First-principles data

formula	symmetry	case	theory	result
tetragonal Ca2PtN2	I4/mmm	-	HSE06 hybrid DFT	magnitude of the largest Pt magnetic moment within atomic spheres 0.59 μB; magnitude of the largest N magnetic moment within atomic spheres 0.41 μB
triclinic Ba2EuNpO6	P-1	151Eu Mössbauer resonance	r2SCAN meta-GGA	average Mössbauer isomer shift (IS) referenced to EuF3 -4.0 mm/s